First-principles data

[r2SCAN+rVV10] α-cristobalite SiO2(101) slab bearing 4.9 NH2 per square nanometer of surface, band of the symmetric C-H stretch of CH3 bonded to C (3 modes per cell) at the reacting site after the step N-H* + Hf(NEtMe)4 → N-Hf(NEtMe)3* + HNEtMe, cell area 1.6 nm² (remark: one of several forms of this termination; the product may have lower forms): mean length of the stretching bonds = 1.095 Å, Cartesian force constant between the bond's two atoms (along the bond) = 29.4 eV/Å²
[r2SCAN+rVV10] clean Si(001)-2×1, band of the Ge-Si stretch of SiH2 bonded to Ge and Si (mixed with the motion of the slab's own bonds; one mode per cell) at the reacting site after the step Si2H6(g) → Si2H5* + H* (at the two atoms of one dimer (bare Si and bare Ge)), 2.4 nm² cell (remark: the product may have lower forms): mean length of the stretching bonds = 2.382 Å, Cartesian force constant between the bond's two atoms (along the bond) = 8.1 eV/Å², share of the named motion in the band = 25 %